Simulation summary

We ran a mean-field microkinetic model on RPBE//rev-vdW-DF2 (worse than guessing on published processes) on thermal ALD of HfN on Hf/N-terminated HfN(100) using HfBr4, NH3 and H2 in sequence (doses: 10 Pa for 2 s then 100 Pa for 10 s then 100 Pa for 10 s, with 5 s purges) (remark: this model missed its lab check; the model lacks some of a nitride's states, so a lack of growth may be false; no growth of HfN; that may be false, as this functional puts deposition too far uphill) and found that its net growth per cycle (GPC) of Hf at 400 °C is 0.0086 atoms/nm² and its net growth per cycle (GPC) of N at 400 °C is 0.011 atoms/nm². When Hf(N(CH3)2)4/SiHCl3/H2 thermal ALD of HfSi on the Si-terminated HfSi(210) surface (axes b < c < a) (doses: 10 Pa for 2 s then 100 Pa for 10 s then 100 Pa for 10 s, with 5 s purges) is calculated with a mean-field microkinetic model on optB88-vdW//rev-vdW-DF2 (worse than guessing on published processes) (remark: this model missed its lab check; growth from the precursor alone may be false; the model has no sink for the precursor's carbon, so any that stays limits growth; some by-products' volatility is assumed; saturation is unsure, as dense layers rebuild the surface; no growth of HfSi, with solid HfN favoured; that may be false, as this functional puts deposition too far uphill), the net growth per cycle (GPC) of Hf at 300 °C is 0.0054 atoms/nm² and the net growth per cycle (GPC) of Si at 300 °C is 0.0054 atoms/nm².